When Rb3Al3TiO8 (Pnma) is calculated with r2SCAN+rVV10, the magnetization M is 0.0 μ_B/atom.
We ran r²SCAN on Sc8Hf6N9 (R-3m) (remark: the magnetic order is undecided) and found that its magnetization M is 0.0 μ_B/atom.
We ran r²SCAN on orthorhombic Al3AsS3 (Cmc21) and found that its magnetization M is 0.0 μ_B/atom.
When orthorhombic NaCuHfSe3 (Pnma) is calculated with r²SCAN, the magnetization M is 0.0 μ_B/atom.
When monoclinic VAs2 (C2/m) is calculated with r²SCAN, the magnetization M is 0.0 μ_B/atom.
When alpha-Fe2O3 is calculated with r2SCAN+U, the magnetization M is 0.0 μ_B/atom. As measured, Fe2O3 (R-3c) has a saturation moment per atom of 0.002 μB (α (hematite), in a saturating field, along perpendicular to [111], weak ferromagnetic moment of canted antiferromagnet).
When rhombohedral Co3SeS4 (R3m) is calculated with r²SCAN, the magnetization M is 0.0 μ_B/atom.
When hexagonal TaNb2SnC2 (P63/mmc) is calculated with r²SCAN, the magnetization M is 0.0 μ_B/atom.